KMg2Cd2P3 (R-3m, no. 166) was studied in r2SCAN (remark: without LO-TO splitting), where its maximum zone-center phonon frequency (no LO-TO splitting) equals 382 cm-1. Pb3SeO4I2 (Amm2, no. 38) was studied in SevenNet-0 (machine-learned potential) (remark: without LO-TO splitting), where its maximum zone-center phonon frequency (no LO-TO splitting) equals 584 cm-1. Within PET-OMat-S (machine-learned potential), Na2KPS4 (I-42m, no. 121) (remark: without LO-TO splitting) is found to have a maximum zone-center phonon frequency (no LO-TO splitting) of 516 cm-1. ordered Cd0.5Mg0.5S0.75Se0.25 (Pmm2, no. 25) (external pressure of 1 GPa) was studied in r2SCAN (remark: without LO-TO splitting), where its maximum zone-center phonon frequency (no LO-TO splitting) equals 378 cm-1. YLuV2Se8 (I-4, no. 82) (+1.5% biaxial strain in (001), no Poisson relaxation) was studied in r2SCAN (remark: without LO-TO splitting), where its maximum zone-center phonon frequency (no LO-TO splitting) equals 336 cm-1. TiRu3 (P63/mmc) (on the lattice of MoRu3) was studied in r2SCAN (remark: without LO-TO splitting), where its maximum zone-center phonon frequency (no LO-TO splitting) equals 245 cm-1. Within PET-MAD-S 1.6 (machine-learned potential), KAlSi (P-6m2, no. 187) (remark: without LO-TO splitting) is found to have a maximum zone-center phonon frequency (no LO-TO splitting) of 446 cm-1. Within PBEsol, MgBe2SeS2 (Cc, no. 9) (uniaxially strained by +2.4% along [001], zero transverse strain) (remark: without LO-TO splitting) is found to have a maximum zone-center phonon frequency (no LO-TO splitting) of 549 cm-1.